Computed values

[r2SCAN ΔSCF on r2SCAN+rVV10 geometries] α-cristobalite SiO2(101) with 4.9 Q³ silanols/nm², C atom (in C10H18HfNO; bonded to 3 H and N; one of 2 alike) of the adsorbed product of the step O-Hf(C5H5)(NMe2)2* + iPrOH → O-Hf(C5H5)(NMe2)(OiPr)* + HNMe2 (earlier: HfCp(NMe2)3 binds at O-H and loses NMe2 as HNMe2), adsorbed at a surface density of 0.61 × 10¹⁴ per cm² (remark: its lab check passed, but had no case like this; the product may have lower forms): BE(C 1s) relative to E_vac of the surface prior to adsorption (single-line experimental calibration) = 290.87 eV
[r2SCAN+rVV10//rev-vdW-DF2] surface reaction Si2H6_ad → SiH3SiH2_ad + H_ad on Si-precovered, Si-terminated C54-TiSi2(111) (8.8 Si_ad nm⁻²), periodic surface cell of 1.36 square nanometres (remark: the same calculation in rev-vdW-DF2 missed its lab check on clean surfaces' barriers; it binds differently on the clean surface): transition-state destabilization relative to the clean surface, both energies referenced to the gas (positive = less stable) = 1.03 eV
[r2SCAN-D4/SMD//B3LYP-D4] wet-etch step in which aqueous F⁻ breaks the Si-Ge bond of the SiGe cluster model SiHF2-GeH3, microsolvated by 3 extra waters, 1 mol/L etchant, associative route (remark: this method missed its lab check; ωB97M-V's barriers for Ge and SiGe are far above those from measured etch rates): activation free energy at 25 °C (largest rise from the reactants or any earlier minimum) = 40.6 kJ/mol, log10 of the Eyring rate constant per bond (s⁻¹) at 25 °C and 1 M etchant = 5.7
[CCSD(T)//ωB97X-D3(BJ)] gaseous CdH2, name: cadmium dihydride (remark: not checked against measurements): ionisation energy (vertical) = 10.41 eV, adiabatic IP = 10.18 eV
[LAK on r2SCAN geometries] amorphous In-Zn oxide (In:Zn = 1:3), O atom (bonded to 1 In and 3 Zn; 3.96 Å from the defect) at interstitial H (charge -1; as H on metal; nearest metals Zn at 1.6 Å, Zn at 1.9 Å, In at 2.7 Å, Zn at 2.9 Å and Zn at 2.9 Å) (remark: such values missed their lab check; a learned potential made the glass; usually not the lowest form at this charge; includes a lasting rearrangement of the glass): ¹⁷O NMR quadrupolar coupling parameter C_Q = -0.79 MHz
[HSE06 ΔSCF] Si3N4-on-silicon system with (111) substrate orientation, Si atom (bonded to 1 H at 1.50 Å and 3 Si at 2.35 to 2.37 Å; 0.9 Å into the Si from the interface) in a stack (remark: atoms' shifts narrowly missed their lab check; one small model of the interface; the frozen core made Si's shifts 12% too large in test molecules): Si 2p binding energy shift relative to the average inside the Si layer = 0.17 eV
[r²SCAN] one N atom replacing one O atom in a-InGaZnO4 at a reduced density of 5.53 g/cm³, charge +1, as N bonded to an O, with O bonded to In at 2.17 Å, In at 2.24 Å, and N bonded to Zn at 1.86 Å, Zn at 1.88 Å, In at 2.16 Å (remark: a learned potential made the glass): O–N distance = 1.500 Å, highest harmonic vibrational frequency of the defect atoms (host fixed) = 841 cm^-1, Bader partial charge on that oxygen = -0.88 e, Bader partial charge on that nitrogen = -0.85 e
[transition-state theory on r2SCAN+rVV10] bare ruthenium(0001), tetrakis(dimethylamido)hafnium adsorbed on a full inhibitor layer of chlorotrimethylsilane (bound by SiMe3Cl → SiC3H8Cl* + ½ H2; 1.9 per nm²), less one molecule per cell,, 1.57 nm² periodic slab, gas held at 10 Pa (remark: not checked against measurements; the inhibitors move aside, over an unknown barrier; the reference layer relaxed to a lower form; with estimated vibrations): log10 of the equilibrium site occupancy (fraction of sites) by the intact molecule at 250 °C, neglecting reactions = 0.0
[r2SCAN+rVV10//rev-vdW-DF2] SiHF2* → SiF2* + H* on W(110) (remark: not checked against measurements): Δ_rE for separately adsorbed species = -0.16 eV
[PBEsol] rock salt AlN with Er on 25% of the cation sites, stress-free, one quasi-random Al36Er12N48 cell (remark: the same calculation in r2SCAN+rVV10 missed its lab check): relative energy with respect to the wurtzite phase = 251.1 meV per formula unit
[r²SCAN] Cl substituting for Cu at the metastable form of the coincidence interface of Al-terminated θ-CuAl2(001) with N-terminated WC-type TaN(0001), substituting for Cu 2.5 Å from the interface plane, one solute atom per 1.08 nm², matched at 3:15 surface cells, rotated by 15°, TaN strained by 0.1% and -3.7% (remark: not checked against measurements; an idealized interface, with no sites tried inside the TaN; the clean interface may be only metastable; a lower structure may exist): E_seg relative to a substitutional site in bulk CuAl2 (negative if bound) = -1.47 eV
[transition-state theory on r2SCAN+rVV10 (no better than guessing on published processes)] bare Cu(111) versus hydroxylated hexagonal La2O3(0001), with 10.0 OH per nm², initial uptake of HfCl4 with no inhibitor, precursor pressure of 10 Pa (remark: this method missed its lab check on sticking probabilities; first steps on ideal surfaces, not a film's selectivity; the limits are for a further step that takes 1 s or no time; the slab has a lower form; this approach missed its lab check on selectivity; uptake on La2O3 may be too high): lower limit of log10 r_uptake(Cu(111)) − log10 r_uptake(La2O3) at 150 °C = -3.0, lower limit of log10 r_uptake(Cu(111)) − log10 r_uptake(La2O3) at 250 °C = -5.5, lower limit of log10 r_uptake(Cu(111)) − log10 r_uptake(La2O3) at 350 °C = -7.2, log10(uptake rate on Cu(111) / uptake rate on La2O3) at 150 °C, upper limit = 0.0, log10(uptake rate on Cu(111) / uptake rate on La2O3) at 250 °C, upper limit = 0.0, log10(uptake rate on Cu(111) / uptake rate on La2O3) at 350 °C, upper limit = 0.0
[r2SCAN+rVV10] wurtzite Al0.67Sc0.33N(0001) thin-film capacitor with its top and bottom Al(111) electrodes shorted together, 8 cation planes thick, ordered alloy with zigzag chains of the rarer cation, fcc Al strained to fit the film, abrupt single-domain model, with 2/3 N added for each outermost cation at its top interface, polarized away from the top interface, planes counted from the interface that the polarization points away from (remark: not checked against measurements; an electrode reconstructed): out-of-plane polar cation–anion displacement in cation layer 7 = 0.50 Å, out-of-plane polar cation–anion displacement in cation layer 8 = 0.54 Å
[ωB97M-V//ωB97X-D3(BJ)] the gas-phase dissociative electron attachment e⁻ + GaMe2(NCO) → GaMe(NCO) + CH3⁻ (remark: not checked against measurements): reaction threshold energy from thermochemistry at 0 K = 3.17 eV
[r2SCAN on HSE06 geometries] 4H-SiC, interstitial H atom, 4H polytype, charge 0, spin 1/2, about C3v symmetry, nucleus: C with 4 Si at 1.88 to 1.89 Å, 3.83 Å from the atom with the most spin, mean of 3 alike (remark: this charge is never the stable one): net spin within the atom's Voronoi cell = 0.018 electrons
[PBEsol ΔSCF on r2SCAN+rVV10 geometries] Ir(111), with a quarter layer of O in fcc hollows (2×2), Cl atom (in ClHSi; bonded to Si, and to Ir of the surface) of reacted SiH2Cl2 (split into ClHSi (on Ir and O), OH (with O from the slab, with no bond to the surface) and Cl (on Ir)), coverage 0.98 per nm² (remark: not checked against measurements; other products may be lower): Cl 2p3/2 core-level shift (CLS) from Cl bound to Si in gas-phase SiH2Cl2 after conversion to the vacuum scale by adding the adsorbate-free surface's work function = -1.98 eV
[rev-vdW-DF2] CF adsorbed on the Rh(111) surface: q_Bader(ads) = -0.30 e, ΔΦ (after minus before adsorption) at one adsorbate per 1.01 nm² = 0.10 eV, wavenumber of the stiffest harmonic adsorbate mode = 1116 cm^-1
[rev-vdW-DF2//r2SCAN+rVV10] bare copper(111), reaction [C4H10N]* + Hf(NMe2)4 → NMe2* + [C4H10N]Hf(NMe2)3 (Hf(NMe2)4 = tetrakis(dimethylamido)hafnium) at a full inhibitor layer of butylamine (bound by BuNH2 → C4H10N* + ½ H2; 6.1 per nm²), less one molecule per cell,, 1.48 nm² periodic slab model (remark: not checked against measurements): ΔE_rxn (separated reactants → adsorbed products) = 0.67 eV, overall reaction energy, separated reactants to separated products = 0.42 eV
[a collision-limit estimate on r2SCAN-D4//PBE0-D3(BJ)] gas-phase reaction [GaH2(OtBu)]2 → 2 GaH2(OtBu) (remark: not checked against measurements): log10 of the upper limit to the high-pressure-limit rate constant (s⁻¹) at 200 °C = -1.4, log10 of the upper limit to the high-pressure-limit rate constant (s⁻¹) at 300 °C = 2.4, log10 of the upper limit to the high-pressure-limit rate constant (s⁻¹) at 400 °C = 5.1
[r2SCAN+rVV10] a free-standing (001) film of 12 cation layers cut from polar orthorhombic (Pca21) ZrO2, polar axis c, with 1 × (F⁻ added on the positive face and O replaced by F on the negative face) per 27 Å² cell (remark: not checked against measurements): interlayer spacing between cation layers 1 and 2 (numbered from the positively polarized surface) = 2.408 Å, interlayer spacing between cation layers 2 and 3 (numbered from the positively polarized surface) = 2.521 Å, interlayer spacing between cation layers 3 and 4 (numbered from the positively polarized surface) = 2.530 Å, interlayer spacing between cation layers 4 and 5 (numbered from the positively polarized surface) = 2.539 Å, interlayer spacing between cation layers 5 and 6 (numbered from the positively polarized surface) = 2.540 Å, interlayer spacing between cation layers 6 and 7 (numbered from the positively polarized surface) = 2.541 Å
[PBE0-D3(BJ)//ωB97X-D3(BJ)] gaseous CF3SF5, name: trifluoromethylsulfur pentafluoride (remark: not checked against measurements): ionization energy (adiabatic, cation in loosely held pieces) = 10.21 eV, vertical electron detachment energy of the anion = 3.94 eV
[HISS] N DB with three Ga back bonds near the Si3N4/GaN interfaces on the polar faces, 0.8 Å into the GaN from interface 2, the N face, (000-1), of GaN against Si3N4, total charge +1, reaction: N-H + H on an anion → bare N + H2 (remark: one path at one site in one model; more than one step, with one saddle converged; a lower spin state wasn't relaxed; not checked against measurements): forward energy barrier = 6.08 eV
[HSE06 on r2SCAN geometries] amorphous indium gallium zinc oxide with an atomic ratio of In:Ga:Zn = 4:1:1, In atom (bonded to 5 O; 3.90 Å from the defect) at an O vacancy (charge +2; the missing O was bonded to 3 In and 1 Zn; nearest metals In at 2.4 Å, In at 2.6 Å, Zn at 2.6 Å, In at 2.7 Å and In at 3.3 Å) (remark: such values missed their lab check, which had only other elements; a learned potential made the glass; the sign means little, as η is near 1): ¹¹⁵In quadrupolar coupling constant C_Q = -152 MHz
[r²SCAN] α-GaN, interstitial H atom, charge state -1 (remark: such values missed their lab check, which had only other elements): Ga 2p core-electron binding energy shift ΔCEBE referenced to defect-free bulk (initial-state model, mean of 3 atoms at a distance of 1.8 Å from the defect centre) = -0.69 eV, Ga 2p core-electron binding energy shift ΔCEBE referenced to defect-free bulk (initial-state model, mean of 3 atoms at a distance of 2.7 Å from the defect centre) = -0.34 eV, Ga 2p core-electron binding energy shift ΔCEBE referenced to defect-free bulk (initial-state model, mean of 3 atoms at a distance of 3.8 Å from the defect centre) = -0.42 eV
[transition-state theory on rev-vdW-DF2//r2SCAN+rVV10] bare cobalt(0001), reaction CoCp2 → C10H9Co* + H* (by C-H scission; CoCp2 = bis(cyclopentadienyl)cobalt), 0.84 nm² periodic slab, gas held at 10 Pa (remark: this method missed its lab check on sticking probabilities; crowded by its periodic images; the adsorbed molecule has a nearly broken bond; with estimated vibrations): log10 of the rate constant from the adsorbed state in s⁻¹ at 250 °C = 9.1
[r2SCAN+rVV10] vacuum-separated HfO2 (101) slab containing 5 cation planes and constructed from the tetragonal structure (space group P42/nmc), indexing cell 3.6 × 3.6 × 5.2 Å, biaxial strain: -3%, adsorbates: none (remark: not checked against measurements): ECoN in cation layer 1 from the surface (mean of both sides) = 6.6, ECoN in cation layer 2 from the surface (mean of both sides) = 7.2, ECoN in cation layer 3 from the surface (mean of both sides) = 7.0
[r²SCAN] amorphous indium gallium zinc oxide with an atomic ratio of In:Ga:Zn = 5:1:6, Ga atom (bonded to 5 O; to 4 O without the defect; 3.81 Å from the defect) at an O vacancy holding two H (charge 0; as two H on metals; the missing O was bonded to 2 In and 1 Ga; nearest metals Ga at 1.8 Å, In at 2.1 Å, Zn at 3.0 Å, In at 3.2 Å and Zn at 3.4 Å) (remark: such values missed their lab check; a learned potential made the glass; includes a lasting rearrangement of the glass; the sign means little, as η is near 1): C_Q (e²qQ/h) of ⁷¹Ga = -6.7 MHz, asymmetry parameter of the nuclear quadrupole interaction = 0.97
[ωB97X-D3(BJ)] gaseous W(iPr)Cl5, name: pentachloro(isopropyl)tungsten: zero point energy (ZPE) = 2.763 eV
[r2SCAN+rVV10//rev-vdW-DF2] reaction MoO2(acac)2(g) + 1/2 CH3OH(g) → Mo(s) + 4 CH3CHO(g) + 5/2 CO(g), acac: acetylacetonate (remark: this method missed its lab check, putting depositions too far uphill): ΔE_elec of reaction = 6.75 eV, Δ_rG at 200 °C, p_i = 1 bar for every gas = 2.27 eV, Δ_rG at 300 °C, p_i = 1 bar for every gas = 1.43 eV, Δ_rG at 400 °C, p_i = 1 bar for every gas = 0.61 eV
[TASK] Ti_Hf point defect close to the interface of amorphous HfO2 on amorphous SiO2, interface 2, depth 0.4 Å into a-HfO2, 7 oxygen neighbors (remark: one site in one model; not converged with the cell's size; the same calculation in HSE06 missed its lab check): thermodynamic charge-state transition energy (0/-1) measured from the valence band top of amorphous HfO2 = 3.09 eV
[LDA] polar orthorhombic (Pca21) Hf0.5Zr0.5O2 with Gd on 6.25% of the cation sites and compensating vacancies on 1.56% of the O sites, (111) layer biaxially strained by +1%, one Hf15Zr15Gd2O63 quasirandom cell, no configurational averaging (remark: not checked against measurements): lattice constant a = 5.228 Å, b = 5.038 Å, unit-cell dimension along the c axis = 5.065 Å
[HSE06] 2H-AlN, Hf-on-Al substitution, lowest-energy configuration for each charge state (remark: not checked against measurements): thermodynamic transition level ε(+1/0) relative to the valence band maximum at a hydrostatic volumetric strain of -1.5% = 4.958 eV, thermodynamic transition level ε(+1/0) relative to the valence band maximum at a hydrostatic volumetric strain of +1.5% = 4.894 eV, CTL (+1/0) referenced to the valence band edge, -2% in-plane biaxial strain on (001) = 5.087 eV, CTL (+1/0) referenced to the valence band edge, +2% in-plane biaxial strain on (001) = 4.739 eV, Fermi level above E_V at which the stable charge state changes between +1 and 0, for the lowest-energy defect orientation at -1% strain under uniaxial stress along [100] = 4.953 eV, Fermi level above E_V at which the stable charge state changes between +1 and 0, for the lowest-energy defect orientation at +1% strain under uniaxial stress along [100] = 4.888 eV